DFT results

Within r²SCAN on HSE06 geometries, a germanium–calcium defect pair (Ge_{Y}–Ca_{Y}) in cubic Y2O3 [Ia-3, #206] (q = +1, S = 1/2, 6-fold and 6-fold coordinated Y sites with mean O–Y distances of 2.28 and 2.28 Å, approximate C1 symmetry) is found to have a net spin on all the Ca atoms of 0.00 electrons, a net spin on all the Ge atoms of 0.00 electrons, a net spin on all the O atoms of 1.03 electrons and a net spin on all the Y atoms of -0.02 electrons.

Ca on Ga's site next to a vacancy of N in wurtzite GaN [P63mc] (charge +1, spin 1/2, about Cs symmetry) was studied in r²SCAN on HSE06 geometries, where its net spin on all the Ca atoms equals 0.12 electrons, its net spin on all the Ga atoms equals 0.53 electrons and its net spin on all the N atoms equals 0.35 electrons.